Computed values

With HISS, we obtain for the zirconium vanadium nitride ZrVN$_2$ (No. 51) a maximum local spin moment of 1.332 μB.